Calculated properties

formula	space group	case	functional	remark	result
trigonal RaCd₂As₂	P3̄m1, No. 164	-	PET-MAD-S 1.6 (machine-learned potential)	-	average volume per atom 29.1 Å3/atom
(110)-oriented monoclinic Bi₃Te₂Se₂ surface	C2/m, No. 12	8.3 Å thick film	r²SCAN	-	calculated smallest direct gap 0.249 eV
ZnCo3Te4O12	P-1	-	HSE06	not the ground state	avg. distance from Zn to its 6 NNs 2.178 Å
tetragonal CuInTe₂	I4̄2d, No. 122	Pb(In) center, 1 of 8 replaced	r²SCAN	-	substitutional energy 0.92 eV
trigonal Zr₃Mn₈Ga	P3m1, No. 156	neutral V(Zr) center (next to 1 Ga, 12 Mn and 3 Zr), 36-atom cell, μi = μi(pure element)	PET-OMat-S (machine-learned potential)	-	defect formation enthalpy ΔHf 3.53 eV
monoclinic Mg₂Zn₄S₃Se₃	Cm, No. 8	neutral V(Se) center (next to 1 Mg and 3 Zn), 48-atom cell, μi = μi(pure element)	HSE06	-	defect formation enthalpy ΔHf 3.85 eV
(100)-oriented tetragonal SrRuPF surface	P4/nmm, No. 129	10.0 Å thick film	PBEsol	-	work function Φ 3.63 eV
tetragonal SrMg₂PtIn	I4mm, No. 107	-	PBEsol	-	wavenumber of the lowest-lying optical phonon at the Brillouin zone centre (negative if imaginary) 70.39 cm-1